rhombohedral LiThNSe (space group R-3m) by DFT (PBEsol) => bulk modulus K 83 GPa
rhombohedral ZnAlSbTe (space group R3m), uniaxially strained by +1% along [1-100] by r2SCAN meta-GGA => lattice constant a 4.378 angstrom, c 21.24 angstrom, volumetric mass density 4.861 g/cm^3, mean nearest-neighbour distance 2.640 angstrom, d_min(Sb–first shell) 2.616 angstrom, maximum first-shell Sb–neighbour separation r_max 2.666 angstrom
rhombohedral TaWMoN3 (space group R3) by DFT (PBEsol) (remark: without LO-TO splitting) => highest optical phonon frequency at Γ 561 cm-1
tetragonal Zn4NiAu (space group P4/mmm), at the lattice parameters of Pt4NiAu by MACE-MPA-0 (machine-learned potential) => min. optical phonon freq. at Γ (imag. as negative) 15.88 cm-1
PbMg3TeSSe2 (space group Cm) by PBEsol+D3(BJ) => E_form -0.89 eV/atom
monoclinic Ca3Hf2ZrSb6 (space group Cm) by PET-MAD-S 1.6 (machine-learned potential) => average volume per atom 28.4 Å³ per atom
rhombohedral NaGaIn2Cl6 (space group R-3) by HSE06 hybrid DFT => theoretical smallest direct gap 4.064 eV, VRH shear modulus G 5.86 GPa, E_VRH 15.80 GPa, Poisson's ratio (Voigt–Reuss–Hill average) 0.349, longitudinal wave speed c_L in a polycrystal 2.762 km/s, speed of sound (shear waves, polycrystal) 1.329 km/s
cubic Mg4HfSnO8 (space group F-43m) by DFT (PBEsol) (remark: without LO-TO splitting) => highest optical phonon frequency at Γ 765 cm-1
tetragonal Ti6Ru2ZnCd3 (space group I4mm) by r2SCAN-L (remark: doubtful: it includes the strain energy of another functional's geometry) => mixing energy relative to Ti3RuZn2 and Ti3RuCd2 in the P4/mmm structure 56.65 meV per atom
tetragonal ordered Ca0.25Sr0.75S (space group P4/mmm) by SevenNet-l3i5 (machine-learned potential) => stiffness matrix element C44 22.47 GPa, Poisson's ratio (Voigt–Reuss–Hill average) 0.264, longitudinal wave speed c_L in a polycrystal 5.120 km/s, speed of sound (shear waves, polycrystal) 2.899 km/s, Debye temperature from elastic constants 320.7 K
rhombohedral In7N3Sb4 (space group R3), external pressure of 6 GPa by DFT (PBEsol) => average volume per atom 22.5 Å³ per atom
rhombohedral HfSn2S6 (space group R-3) by rVV10 => effective mass of electrons 0.50 mₑ